Computed values

Within PBEsol, AlBa2Li3 [Cm, #8] (on the lattice of Ba2Zn3Al) is found to have a direction-averaged Drude plasma frequency of 1.708 eV and a direction-averaged ρλ of 52.67 10⁻¹⁶ Ω m².
LaY2NO2 [P-3m1] was studied in r2SCAN, where its direction-averaged Drude plasma frequency equals 3.306 eV, its in-plane Drude plasma frequency equals 3.542 eV, its Drude plasma energy ħω_p along the c axis equals 2.773 eV, its direction-averaged ρλ equals 29.66 10⁻¹⁶ Ω m², its basal-plane ρλ equals 25.90 10⁻¹⁶ Ω m² and its bulk resistivity × MFP, c direction equals 41.83 10⁻¹⁶ Ω m².